Computed values

Q: What does HSE06 give for a Fe_i[0] center in Ti3Fe (No. 63) (supercell size: 24 atoms)?
A: The density of states within about 0.4 eV of the Fermi energy is 0.665 states/eV per atom.

Q: What does PBEsol give for the (11-20) surface of CaTlSbCl6 (P312) (14.0 Å film)?
A: The ionisation energy is 6.59 eV.

Task: estimate the PBEsol result for ordered Mo0.5W2.5Si (No. 115).
Answer: volume per atom 14.6 A^3/atom

Q: What does r²SCAN give for the (010) surface of Pt2AuZn6 (C2/m) (3.8 Å film)?
A: The E_vac − E_F is 4.14 eV.